Computed values

## tetragonal PtSr2H4 (space group I4/mmm)
vdW-DF-cx results
E_f: -0.7 eV atom⁻¹

## C6H11NO2 (space group Pna21), at 4 GPa
DFT (r2SCAN) results
hole effective mass m_h* harmonically averaged over directions: 1.722 m0

## monoclinic Lu2OS2 (space group P2_1/c), at 5 GPa
DFT-PBEsol results
hole effective mass m_h* harmonically averaged over directions: 0.649 m0

## W2FePt9 (space group P4/mmm)
DFT (r2SCAN) results
polycrystalline shear wave velocity: 2.132 km/s
Debye characteristic temperature from elastic data: 288.6 K